First-principles data

We ran r2SCAN+rVV10 on Co2GaSb [P21] (remark: the magnetic order is undecided) and found that its net magnetic moment μ is 0.00 μB/atom.
We ran DFT (r2SCAN) on cubic intermetallic RuIr3Sn8 [#221] and found that its shear elastic modulus is 32 GPa and its E is 88 GPa.